Computed values

formula	system	theory	remark	lower bound on log10(r_uptake on Cu(111) / r_uptake on HfO2) at 150 °C	lower bound on log10(r_uptake on Cu(111) / r_uptake on HfO2) at 250 °C	lower bound on log10(r_uptake on Cu(111) / r_uptake on HfO2) at 350 °C	orders of magnitude by which uptake on Cu(111) is faster than on HfO2 at 150 °C, upper limit	orders of magnitude by which uptake on Cu(111) is faster than on HfO2 at 250 °C, upper limit	orders of magnitude by which uptake on Cu(111) is faster than on HfO2 at 350 °C, upper limit
bare Cu(111) versus amorphous HfO2 with 6.7 OH per nm²	initial uptake of HfCl4 with no inhibitor, precursor at 10 Pa	transition-state theory on rev-vdW-DF2//r2SCAN+rVV10 (no better than guessing on published processes)	this method missed its lab check on sticking probabilities; first steps on ideal surfaces, not a film's selectivity; one patch of a glass that a learned potential made; the limits are for a further step that takes 1 s or no time; this approach missed its lab check on selectivity; uptake on HfO2 may be too high	-8.8	-10.2	-11.1	0.0	0.0	-0.1